BaSe2S (Cc) by HSE → calculated band gap E_g 2.56 eV
Na2CeVF8 (sodium cerium vanadium fluoride) (P2/m) by HSE → calculated band gap E_g 2.85 eV
Ru2I5Br (Amm2) by HSE → calculated band gap E_g 0.78 eV
In3Zr3TiS8 (indium zirconium titanium sulfide) (R-3m) by HSE → calculated band gap E_g 0.00 eV
Ca2NiRuGe2 (calcium nickel ruthenium germanide) (P-4m2) by HSE → calculated band gap E_g 0.00 eV
CrUSe4 (P2/m) by HSE → calculated band gap E_g 1.29 eV
MnZrSnO6 (manganese zirconium tin oxide) (P4_2nm) by HSE → calculated band gap E_g 2.72 eV
C12H23NO6 (P1) by HSE → calculated band gap E_g 6.21 eV
InGa4Bi intermetallic (P6/mmm) by r²SCAN → calculated band gap E_g 0.00 eV
Ca5SnS6 (C2/m) by HSE → calculated band gap E_g 2.68 eV
CaC2O4N4H6 (P2_1/c) by HSE → calculated band gap E_g 6.41 eV
monoclinic Dy2O3 by GW (G0W0 from r²SCAN) (remark: 4f levels left out) → calculated band gap E_g 6.26 eV [experiment: Dy2O3 (Ia-3): band gap 5.0 eV]